{"compound": "gaseous ClNO2", "system": "name: nitryl chloride", "method": "ωB97M-V//ωB97X-D3(BJ)", "Cl 3p weight in the added electron's orbital for the strongly elongated anion [%]": 84, "O 2p weight in the added electron's orbital for the strongly elongated anion [%]": 6, "N 2p weight in the added electron's orbital for the strongly elongated anion [%]": 4}